First-principles data

crystal & space group & case & theory & remark & result & experiment \\
\hline
La5Ru2Ga & Fmmm & Zn substituting for Ga, 1 in 4 & PET-OMat-S (machine-learned potential) & - & substitution energy 0.62 eV & - \\
LuTaO4 & P2/c & P_O (4-fold site), 1 out of 16 & GGA-PBEsol & - & net spin moment of the cell 1 μB; largest spin moment on one atom 0.417 μB & - \\
IrSbTe & Pca21 & - & r²SCAN & - & electron effective mass 0.70 electron masses & - \\
Cu2PSe4 & I-42m & I_Se, 1 out of 20 & r²SCAN & - & lattice constant a 5.711 Å; lattice constant c 9.850 Å; mean distance from the doped site to its 3 nearest neighbours 2.632 Å; change in volume per atom 1.950 % & - \\
Ta2Cr (0 0 1) & I4/mmm & d_slab = 14.5 Å & r²SCAN+rVV10 & - & surface energy 2.96 J/m² & - \\
D03 Fe3Ge & - & Al_Fe (next to 8 Fe), 1 out of 24 & SevenNet-0 (machine-learned potential) & - & substitution energy -0.14 eV & - \\
Ag4Zn & C2/m & Cu_Ag (next to 8 Ag and 4 Zn), 1 out of 28 & r²SCAN & - & density of states within about 0.4 eV of the Fermi level 0.252 states/eV per atom & - \\
Na2LiBa3SbBi2 & Amm2 & - & MACE-MPA-0 (machine-learned potential) & - & bulk modulus 23 GPa & - \\
SrTaNO2 & Pmc21 & - & r²SCAN & - & volume 13.3 Å³ per atom & - \\
MnAsSe2S2 & P-1 & - & r²SCAN+rVV10 & - & mean distance from S to its 3 nearest neighbours 2.401 Å & - \\
Rh2ZnB & Cmcm & - & PET-OMat-S (machine-learned potential) & - & bulk modulus 195 GPa & - \\
LaAgAl4Ge2 (10-10) & R-3m & d_slab = 6.1 Å & HSE & doubtful: it includes the strain energy of another functional's geometry & surface energy 1.14 J/m² & - \\
Y3Zn2Si4 (0 0 1) & C2/m & d_slab = 15.7 Å & HSE & - & work function 4.32 eV & - \\
Ga2Te5 & I4/m & Nb_Ga, x_Nb = 12.5% & r²SCAN & - & lattice constant a 8.153 Å; lattice constant c 6.971 Å; mean distance from the doped site to its 4 nearest neighbours 2.744 Å; change in volume per atom 0.824 % & - \\
In5AlAs4Sb2 & Pm & - & r²SCAN & - & volume 29.7 Å³ per atom & - \\
Pb3O4 & Pbam & - & HISS & - & computed widest gap near the Fermi level 2.443 eV; computed gap between filled and empty levels 2.443 eV & Pb3O4 (red lead, P42/mbc): band gap 2.25 eV \\